PBEsol run on GaPdBa [P21/c, #14] finished: lowest optical-branch frequency at the BZ center (negative for an imaginary mode) = 40.80 cm-1
CHGNet 0.3.0 (machine-learned potential) run on Au3CuNi2Pt6Ir4 [P1, #1] finished: cell volume per atom = 15.1 Å3/atom
SevenNet-0 (machine-learned potential) run on MnIr2Si [Fm-3m] (remark: doubtful: the cell is unstable against strain in DFT) finished: elastic constant C11 = 306.2 GPa, elastic constant C12 = 283.9 GPa, elastic constant C44 = -49.73 GPa
HSE06 run on Mn7LaO12 [Im-3, #204], pressure: 4 GPa finished: theoretical band gap Eg = 0.00 eV
PBEsol run on Cu5AgW2Ti2 [P4mm, #99] finished: cell volume per atom = 13.9 Å3/atom
PBEsol run on Pb2RuCaO6 [R-3, #148], ε_[1-100] = +3%, uniaxial finished: cell volume per atom = 13.7 Å3/atom
LDA run on NiPdGe2 [P21/m, #11], pressure: 3 GPa finished: electronic DOS in a window of about ±0.2 eV centered on the Fermi energy = 0.335 states/eV per atom
PET-OMat-S (machine-learned potential) run on Co3AgCu3 [I4mm] finished: elastic constant C44 = 73.87 GPa, Poisson's ratio (Hill) = 0.338, longitudinal sound velocity vl (polycrystalline) = 4.894 km/s, vt (polycrystal) = 2.422 km/s, Debye temperature (elastic) = 350.9 K
r2SCAN+D3(BJ) run on Re3S3Se2Te [Cm, #8] finished: volumetric mass density = 8.702 g/cm³, average nearest-neighbour interatomic distance = 2.442 Å, cell parameter a = 17.35 Å, lattice parameter b = 3.222 Å, lattice parameter c = 6.655 Å, β (conventional cell) = 105.2 deg
MS2 run on NbSi2C3 [P3m1, #156], pressure: 3 GPa finished: electronic DOS in a window of about ±0.4 eV centered on the Fermi energy = 0.216 states/eV per atom
LDA run on PbPt6Cr [P4/mmm, #123] finished: net spin moment = 0.34 μ_B/atom
SevenNet-l3i5 (machine-learned potential) run on CrRu2Ni9 [P4/mmm] finished: cell volume per atom = 11.3 Å3/atom
rev-vdW-DF2 run on Cu3VO4 (copper(I) vanadate) [P-3m1, #164], in the Cu3PO4 lattice finished: effective mass of electrons = 0.76 mₑ
r2SCAN+rVV10 run on PbAt2 [R-3m] finished: cell parameter a = 4.610 Å, lattice parameter c = 43.63 Å, volumetric mass density = 7.780 g/cm³, average nearest-neighbour interatomic distance = 3.313 Å
LDA run on CTe2 [Pbcn], at 1 GPa finished: cell volume per atom = 28.3 Å3/atom
HSE06 run on AlTlPo2 [I4/mcm, #140], under biaxial strain of +3% in the (001) plane finished: cell volume per atom = 35.3 Å3/atom
PBEsol run on Ir3RuS8 [R-3] finished: cell volume per atom = 15.0 Å3/atom
PBEsol run on MoBaS4 [I41/a, #88] finished: cell volume per atom = 27.3 Å3/atom
vdW-DF2 run on Li3SbO4 (lithium orthoantimonate) [I4/mmm, #139] finished: elastic constant C13 = 43.48 GPa, elastic constant C33 = 76.62 GPa, elastic constant C44 = 78.63 GPa, Poisson's ratio (Hill) = 0.170, longitudinal sound velocity vl (polycrystalline) = 6.285 km/s, vt (polycrystal) = 3.962 km/s
PBEsol run on TlY3Mg2 [P-3m1, #164] finished: theoretical band gap Eg = 0.00 eV
PBEsol run on Al2Cu3Co3 [Amm2, #38], under biaxial strain of +0.75% in the (001) plane finished: electronic DOS in a window of about ±0.2 eV centered on the Fermi energy = 0.921 states/eV per atom, spin polarization around the Fermi energy = -51.34 %, largest local magnetic moment (spin contribution) = 0.937 μ_B, total energy per atom referenced to zero strain = 1.078 meV/atom, direction-averaged in-plane stress σip (positive for tension) = 2.203 GPa
r2SCAN+D3(BJ) run on C16H4Cl4N4 [P-1, #2], pressure: 1 GPa finished: effective mass of electrons = 2.10 mₑ
HSE06 run on Ti3Bi2Sb [Cmcm], on the lattice of Hf3Bi2Sb finished: theoretical band gap Eg = 0.00 eV
HSE06 run on Al8NiCoRh6 [I4/mmm, #139], under biaxial strain of +3% in the (001) plane finished: cell volume per atom = 13.2 Å3/atom